DFT results

## interstitial H in amorphous In-Ge-O with an In/Ge atomic ratio of 5/1, q = +1, H attached to an O that binds In at 2.14 Å, 2.14 Å and 2.42 Å, with the second-nearest O 1.55 Å from H
DFT-r2SCAN results
remark: a learned potential made the glass; this method's wavenumbers just missed their lab check
harmonic O-H stretching frequency: 3090 1/cm
r(O–H): 0.993 Å
q_Bader(H): 0.62 e

## indium phosphide, niobium dopant on an indium site (NbIn), overall spin moment 0 μB when the defect charge is +2, 1 μB when it is +1
DD-r2SCAN results
remark: such barriers missed their lab check, and real ones can be far lower
Marcus barrier for electron capture in charge state +2: 1.66 eV
classical hole trapping barrier from configuration-coordinate potential energy curves, defect charge +1 before capture: 0.03 eV
Marcus barrier height for hole trapping at the defect with charge +1: 0.03 eV